When a 2D form of zinc iodide is calculated with HSE06, the calculated largest gap near E_F is 3.900 eV and the calculated energy gap between occupied and unoccupied states is 3.900 eV.

When neutral antisite indium on the antimony sublattice (In_Sb) in ordered In0.5Al0.5Sb (space group I-42d, tetragonal) (32-atom supercell, referenced to the pure elements) is calculated with PET-OMAD-S+D3(BJ) (machine-learned potential), the defect formation enthalpy ΔH_f is 1.8 eV.

We ran PBE on a neutral carbon vacancy defect (Vac_C) in silicon carbide (space group P6_3/mmc, hexagonal) (supercell size: 36 atoms) (remark: doubtful) and found that its density of states within about 0.4 eV of the Fermi energy is 0.082 states/eV per atom.

When the (100) ordered Ga0.2Al0.8As surface (space group I-4, tetragonal) (9.0 Å thick film) is calculated with PET-MAD-S 1.6+D3(BJ) (machine-learned potential), the E_surf is 1.6 J m⁻².

When a sheet of SnBiSbS4 (space group R3m) (1 layer) is calculated with rVV10, the average nearest-neighbour interatomic distance is 2.814 Å, the thickness d from the bottommost to the topmost atom is 10.11 Å and the unit-cell edge length a is 4.050 Å.

We ran PBEsol+D3(BJ) on a 2D form of In2BiSbTe6 (remark: doubtful) and found that its conduction band minimum below the vacuum level is 5.2 eV.

When a neutral sulfur vacancy defect (Vac_S) (next to 3 Ge) in SnGeSSe (space group Pm, monoclinic) (32-atom supercell, referenced to the pure elements) is calculated with rev-vdW-DF2, the defect formation enthalpy ΔH_f is 2.4 eV.

We ran r2SCAN+D3(BJ)-ATM on a neutral Hf interstitial in ThHf2O6 (space group P-31m) (27-atom cell) and found that its total magnetization of the cell is 2 μB and its largest single-site spin moment (m_max) is 0.351 μB.

When Ge11AsSi4 (space group Cm, monoclinic) (pair arrangement: intermediate) is calculated with PBEsol (remark: doubtful), the pair interaction energy E_int (negative values indicate attraction) is 0.032 eV.

When the (11-20) surface of IrCoSi4 (space group R-3m) (5.8 Å film) is calculated with MACE-MPA-0 (machine-learned potential), the E_surf is 1.5 J m⁻².

When a neutral indium vacancy defect (Vac_In) in ordered InAs0.5P0.5 (space group P-4m2, tetragonal) (supercell size: 32 atoms) is calculated with revPBE (remark: doubtful: the moment doesn't fit the electron count, so bands are partly filled on this k-mesh), the total magnetization of the cell is 0.854 μB and the largest single-site spin moment (m_max) is 0.140 μB.

When the (100) surface of NaMgF3 (space group Pnma) (5.5 Å film) is calculated with r²SCAN, the valence band maximum below the vacuum level is 8.2 eV.